DFT results

N occupying the oxygen site in a-InGaZnO4 (O site, original bond lengths 1.92 Å (Ga) and 1.94, 1.99, 2.06 Å (Zn)) was studied in HISS (remark: a learned potential made the glass; not checked against measurements, and a related check on crystals missed; one site in one model), where its O-vacancy filling reaction energy vs. ½N2 (q_empty = 0, q_filled = -1, EF at CBM, favorable below zero) equals -1.08 eV and its O-vacancy filling reaction energy vs. ½N2 (q_empty = +2, q_filled = -1, EF at CBM, favorable below zero) equals -2.23 eV.